Computed values

Ag3 B1 F4 Te1 [P-43m, No. 215] by r²SCAN+rVV10 -> ΔHf -1.65 eV/atom
Cs1 Nb3 Sb2 Sn1 [C2/m, No. 12] by r²SCAN+rVV10 -> ΔHf -0.41 eV/atom
As1 B2 P1 S6 [R3, No. 146] by r²SCAN+rVV10 -> ΔHf -0.32 eV/atom
Fe4B6O13 [I-42m] by r²SCAN+U -> ΔHf -2.29 eV/atom
B24 Li4 Na1 Ti10 [P6/mmm, No. 191] by r2SCAN -> ΔHf -0.90 eV/atom
In1 K3 La4 Se8 [R-3m, No. 166] by r²SCAN+rVV10 -> ΔHf -1.96 eV/atom
GdMnBi2 [P4/nmm] by r2SCAN -> ΔHf -0.51 eV/atom
MgSnF6 [R-3] by r²SCAN+rVV10 -> ΔHf -3.22 eV/atom
Ba2 Ca2 H5 Rb1 S4 Sr2 [C2/m, No. 12] by r2SCAN -> ΔHf -1.47 eV/atom
Li1 O3 Zr2 [P6_3/mcm, No. 193] by r2SCAN -> ΔHf -2.88 eV/atom
Al1 K3 Te3 [P2_1/c, No. 14] by r²SCAN+rVV10 -> ΔHf -1.12 eV/atom
B3 Ti1 W1 [Cmcm, No. 63] by r2SCAN -> ΔHf -0.82 eV/atom
C7 Sc2 Ti6 [C2/m, No. 12] by revTPSS -> ΔHf -0.87 eV/atom
Cu1 Pd8 Sb2 [Immm, No. 71] by r2SCAN -> ΔHf -0.33 eV/atom
Sb3 Zr1 [P2_1/m, No. 11] by r²SCAN+D3 -> ΔHf -0.43 eV/atom
N16 Nb3 Zr13 [P-6m2, No. 187] by r2SCAN -> ΔHf -1.67 eV/atom
As1 Se1 Si1 [C2, No. 5] by r²SCAN+rVV10 -> ΔHf -0.30 eV/atom
Cs2 P2 Si1 [Ibam, No. 72] by HSE06 -> ΔHf -0.55 eV/atom
In1 Si23 [Pm-3n, No. 223] by r2SCAN -> ΔHf 0.12 eV/atom
cobalt dioxide [R-3m, No. 166] by HSE06+D3 -> ΔHf -0.80 eV/atom
Pt4 Si1 [P4/nmm, No. 129] by r2SCAN -> ΔHf -0.48 eV/atom
Ni16 Si7 Tm6 [Fm-3m, No. 225] by r2SCAN -> ΔHf -0.72 eV/atom
Bi2 Ge3 O9 [P6_3/m, No. 176] by r²SCANh -> ΔHf -1.65 eV/atom
As3 B4 O16 Sb1 [R3, No. 146] by r2SCAN -> ΔHf -1.74 eV/atom